First-principles data

1. SiH (P3̄m1, no. 164), -2% biaxial strain parallel to (0001): DFT (r2SCAN) (remark: doubtful) harmonic mean of the directional hole effective masses 0.277 m₀
2. ThReB₄ (Cmmm, no. 65), -1% biaxial strain parallel to (001): DFT (PBEsol) cell volume per atom 10.8 Å³/atom
3. TaSi₄C₅ (R3m, no. 160): DFT (r2SCAN) density of states N(E) averaged over approximately EF ± 0.2 eV 0.245 states/eV per atom
4. ordered W₀.₅Mo₀.₅N (P3m1, no. 156), -0.8% biaxial strain parallel to (0001): DFT (r2SCAN) cell volume per atom 10.0 Å³/atom
5. RbSbO₂ (C2/c, no. 15): SevenNet-0 (machine-learned potential) cell volume per atom 22.4 Å³/atom
6. AuCuSn₂ (Imm2, no. 44): DFT (PBEsol) (remark: doubtful: it includes the strain energy of another functional's geometry) ΔEf -0.14 eV atom⁻¹
7. ordered Hf₀.₇₅Ti₀.₂₅Se₂, 2D slab: hybrid DFT (HSE06) E_vac − E_VBM 5.96 eV
8. PbCdS₂ (P4/mmm, no. 123): DFT (PBE) ΔEf -0.47 eV atom⁻¹
9. ordered AlP₀.₆As₀.₄ (I4̄m2, no. 119): DFT (LDA) aggregate shear-wave velocity VS 3.943 km/s, elastic-constant Debye temperature TD 473.9 K
10. HfZrO4 (Pc), at 4.5 GPa: DFT (r2SCAN) (remark: doubtful) harmonic mean of the directional hole effective masses 2.799 m₀
11. HfTiNbN₃ (Imm2, no. 44), [010]–[100] shear strain: +4.5%: DFT (PBEsol) density of states N(E) averaged over approximately EF ± 0.2 eV 0.365 states/eV per atom, strain energy Es 8.725 meV/atom, shear stress 5.933 GPa
12. WSe₃ (P4/ncc, no. 130): DFT (r2SCAN) cell volume per atom 30.0 Å³/atom
13. Zr3SiO8 (Amm2): DFT (r2SCAN) ΔEf -3.35 eV atom⁻¹
14. Rh3Cu (Pmmm): PET-OMat-S (machine-learned potential) (remark: without LO-TO splitting) highest optical phonon frequency at Γ 235 cm^-1
15. NaCuSe (P4/nmm, no. 129): DFT (LDA) (remark: doubtful: the gap is so narrow that the bands may be crossed or inverted) calculated band gap Eg 0.07 eV
16. LiCuS (P63/mmc): DFT (PBEsol) harmonic mean of the directional hole effective masses 0.270 m₀